DFT results

## amorphous oxide with a metal composition of In:Ga:Zn = 2:1:1, O atom (bonded to 1 In and 2 Ga; 2.84 Å from the defect) at interstitial H (charge -1; as H on metal; nearest metals In at 1.8 Å, Ga at 1.9 Å, Ga at 2.7 Å, Ga at 3.2 Å and In at 3.2 Å)
r²SCAN results
remark: not checked against measurements; a learned potential made the glass; the structure isn't a minimum in HSE06; usually not the lowest form at this charge; includes a lasting rearrangement of the glass; without the cell's charged background, about 0.2 eV higher per unit of positive charge; with the core hole its sign may differ
initial-state O 1s binding-energy shift (relative to its element's mean in the defect-free film): -0.16 eV
initial-state O 1s binding-energy shift (relative to the same atom without the defect): 0.09 eV

## amorphous oxide with a metal composition of In:Ga:Zn = 2:1:2, O atom (bonded to 2 In, 1 Ga and 1 Zn; 3.69 Å from the defect) at interstitial H (charge -1; as a hydroxyl; nearest metals Zn at 2.6 Å, In at 2.6 Å, In at 2.9 Å, In at 2.9 Å and In at 3.0 Å)
r²SCAN results
remark: not checked against measurements; a learned potential made the glass; it may ionize in a larger cell; metals trap two of the electrons, and in HSE06 such forms are almost never as stable as charge +1; without the cell's charged background, about 0.2 eV higher per unit of positive charge; with the core hole its sign may differ
initial-state O 1s binding-energy shift (relative to its element's mean in the defect-free film): 0.55 eV
initial-state O 1s binding-energy shift (relative to the same atom without the defect): 0.10 eV

## indium zinc oxide (amorphous, 2 In per 1 Zn), O atom (bonded to 3 In and 1 Zn; 2.78 Å from the defect) at an O vacancy (charge +2; the missing O was bonded to 2 In and 2 Zn; nearest metals Zn at 2.1 Å, In at 2.4 Å, Zn at 2.5 Å, In at 2.7 Å and In at 3.2 Å)
r²SCAN results
remark: not checked against measurements; a learned potential made the glass; without the cell's charged background, about 0.2 eV higher per unit of positive charge; with the core hole its sign may differ
initial-state O 1s binding-energy shift (relative to its element's mean in the defect-free film): 0.07 eV
initial-state O 1s binding-energy shift (relative to the same atom without the defect): 0.36 eV

## amorphous oxide with a metal composition of In:Ga:Zn = 1:3:6, O atom (bonded to 1 In, 1 Ga and 2 Zn; to 1 In, 1 Ga and 1 Zn without the defect; 3.22 Å from the defect) at an O vacancy holding one H (charge -1; as H on metal; the missing O was bonded to 1 In, 1 Ga and 2 Zn; nearest metals Zn at 1.5 Å, Ga at 1.7 Å, Zn at 2.0 Å, In at 2.6 Å and Ga at 3.5 Å)
r²SCAN results
remark: not checked against measurements; a learned potential made the glass; metals trap two of the electrons, and in HSE06 such forms are almost never as stable as charge +1; without the cell's charged background, about 0.2 eV higher per unit of positive charge; with the core hole its sign may differ
initial-state O 1s binding-energy shift (relative to its element's mean in the defect-free film): -0.15 eV
initial-state O 1s binding-energy shift (relative to the same atom without the defect): -0.14 eV